First-principles data

Compound & Space group & Method & Spectral width of the hyperbolic regime [eV] & Mean imaginary part of the interband dielectric function from 800 to 2500 nm \\
\hline
Hf6RuZn & I4/mmm & r²SCAN & 0.00 & 49 \\
SrCaMg2Ni & P4/mmm & r²SCAN & 0.00 & 20 \\
LuCo3B2 & P6/mmm & r²SCAN & 0.00 & 35 \\
Ni4Zn3 & R-3 & r²SCAN & 0.00 & 44 \\
Sc3PdZn8 & R3m & r²SCAN & 0.00 & 45 \\
Zr5Rh4Cu & P4/mmm & r²SCAN & 0.00 & 40 \\
MnFeZn & I4mm & r²SCAN & 0.00 & 31 \\
ZnIn14Sn & P4/mmm & r²SCAN & 0.00 & 45 \\
Sc10PdAg3 & P63/mmc & r²SCAN & 0.00 & 38 \\
LaNiRhGaSn & P4/nmm & r²SCAN & 0.00 & 31 \\
CaInSb & I4/mmm & r2SCAN+rVV10 & 0.00 & 28 \\
Ti6C3O2 & C2/m & r²SCAN & 0.00 & 45 \\
ScZn2Ga3 & Cmmm & r²SCAN & 0.00 & 34 \\
ScMg2Zn3 & P4/mmm & r²SCAN & 0.00 & 51 \\
Mg3RuRh2In3 & P-62m & r²SCAN & 0.00 & 40 \\
PdZn3 & I4/mmm & r²SCAN & 0.00 & 29 \\
Mg5Zn & P4/mmm & r²SCAN & 0.00 & 58 \\
Y3ScZn8 & R3m & r²SCAN & 0.00 & 52 \\
Ba2RhPd3Ge4 & P-4m2 & r²SCAN & 0.00 & 32 \\
Mg3Pt12In & P4/mmm & r²SCAN & 0.00 & 36 \\
Y3PtAl3 & C2/m & r²SCAN & 0.00 & 36 \\
BaMgIn11 & C2/m & r²SCAN & 0.00 & 87 \\
La2Rh3PtGe4 & P-4m2 & r²SCAN & 0.00 & 40 \\
Y2NiPt3Ge4 & P-4m2 & r²SCAN & 0.00 & 27 \\